Calculated properties

PBEsol run on thallium metavanadate (TlVO3) (Pbcm), (010) surface plane, 21.9 Å film finished: theoretical electronic band gap = 2.7 eV
HSE06@PBE run on Mg3ZnSe2S2 (Cmmm) finished: theoretical electronic band gap = 2.1 eV